Calculated properties

At the r2SCAN level, an O atom (neighbours Ga at 1.86 Å (which has 4 O), Zn at 1.92 Å (3 O), Zn at 2.13 Å (4 O), In at 2.29 Å (6 O); 2.5 Å from the defect) at an O vacancy (charge +2; the missing O was bonded to 1 Ga and 3 Zn; nearest metals Zn at 2.2 Å, Ga at 2.5 Å, Zn at 2.6 Å, Zn at 2.7 Å and Zn at 3.4 Å) in a-InGaZnO (In:Ga:Zn = 1:3:6) (remark: such values missed their lab check; a learned potential made the glass) shows a NQCC C_Q for ¹⁷O of 2.92 MHz and a ηQ of 0.52.